Simulation summary

optB88-vdW on rev-vdW-DF2 geometries gives an ordered monolayer of the thiol C6H6S (R-SH → RS* + ½ H2, R = phenyl) on clean Cu(110) (2-molecule cell, 4.46 molecules/nm²) (remark: this kind of calculation missed its lab check; without the metal adatoms that real thiolates bind; such changes were mostly too negative; noisy by about 0.05 eV; a thicker slab binds a little more weakly) a work function difference (coated minus uncoated) of -0.65 eV.
rev-vdW-DF2 gives an ordered monolayer of the sulfonic acid C12H26O3S (R-SO3H → RSO3* + H*, R = dodecyl, H* on a surface anion) on bare GaN(10-10) (2.43 molecules per nm², 2 per cell) (remark: this kind of calculation missed its lab check; such changes were mostly too negative) a Φ_coated − Φ_uncoated (step in E_vac at zero band bending) of -0.48 eV.
optB88-vdW on rev-vdW-DF2 geometries gives an ordered monolayer of the carboxylic acid C3H6O2 (R-COOH → RCOO* + ½ H2, R = ethyl) on clean (110) facet of NiAl (1-molecule cell, 4.33 molecules/nm²) (remark: this kind of calculation missed its lab check; such changes were mostly too negative; noisy by about 0.05 eV) a work function difference (coated minus uncoated) of -1.89 eV.
r2SCAN+rVV10 on rev-vdW-DF2 geometries predicts that an ordered monolayer of C6H6O (R-OH → RO* + H*, R = phenyl, H* on a surface anion) on bare rutile GeO₂(110) (2-molecule cell, 3.74 molecules/nm²) (remark: this kind of calculation missed its lab check; sensitive to the slab's thickness; such changes were mostly too negative) has a Φ_coated − Φ_uncoated (step in E_vac at zero band bending) of -1.35 eV.
rev-vdW-DF2 gives an ordered monolayer of the carboxylic acid C13H10O2 (R-COOH → RCOO* + H*, R = biphenyl-4-yl, H* on a surface anion) on bare rutile SnO₂(110) (2-molecule cell, 4.66 molecules/nm²) (remark: this kind of calculation missed its lab check; sensitive to the slab's thickness; such changes were mostly too negative; not every molecule is bonded to the surface; protons moved, so the layer isn't quite the equation's product) a Φ_coated − Φ_uncoated (step in E_vac at zero band bending) of -2.82 eV.
BEEF-vdW on rev-vdW-DF2 geometries gives an ordered monolayer of the phosphonic acid C11H26NO3P (R-PO(OH)2 → RPO3H* + ½ H2, R = 11-aminoundecyl) on clean Al(111) (1-molecule cell, 3.63 molecules/nm²) (remark: this kind of calculation missed its lab check; such changes were mostly too negative; a thicker slab binds a little more weakly) a work function difference (coated minus uncoated) of -2.25 eV.
optB88-vdW on rev-vdW-DF2 geometries predicts that an ordered monolayer of the thiol C6H5F9S (R-SH → RS* + ½ H2, R = 1H,1H,2H,2H-perfluorohexyl) on clean Ir(111) (2-molecule cell, 3.14 molecules/nm²) (remark: this kind of calculation missed its lab check; such changes were mostly too negative; noisy by about 0.05 eV) has a work function difference (coated minus uncoated) of -0.50 eV.